Computed values

M-phase (P21/c) HfO2 (001) film with 6 layers of metal ions and vacuum on both sides, (2×1) surface supercell, unpassivated, 1 Ta_Hf + 1 N_O per 53 Å², dopants in the top cation layer by r2SCAN+rVV10 (remark: not checked against measurements) => closest Ta···N contact distance 2.00 Å, mean Δ(bond vector) far from dopants 0.01 Å